Computed values

crystal  system  method  remark  result
polar orthorhombic ZrO2 (space group Pca2_1) with 3.12% of the cations replaced by Sc and 3.12% by Ta  zero stress, single Zr30ScTaO64 SQS, homogeneous polarization switching via Pbcm, O ions crossing the cation planes  PBEsol  not checked against measurements  activation barrier for ferroelectric switching 135.2 meV per formula unit; reaction energy of polarization switching, E_final − E_initial, without dopant rearrangement -0.2 meV per formula unit; c-axis spontaneous polarization, half the polarization change on switching 66.6 μC/cm2
a-InGaO (In:Ga = 1:5)  Ga atom (bonded to 5 O; 4.00 Å from the defect) at an O vacancy holding one H (charge -1; as H on metal; the missing O was bonded to 3 Ga; nearest metals Ga at 1.6 Å, In at 1.8 Å, Ga at 2.1 Å, Ga at 3.1 Å and Ga at 3.4 Å)  r²SCAN  not checked against measurements; a learned potential made the glass; metals trap two of the electrons, and in HSE06 such forms are almost never as stable as charge +1; without the cell's charged background, about 0.2 eV higher per unit of positive charge; with the core hole its sign may differ  initial-state Ga 1s core-level binding energy shift relative to the Ga average in the defect-free film -0.22 eV; defect-induced initial-state shift in the Ga 1s binding energy of the same atom -0.27 eV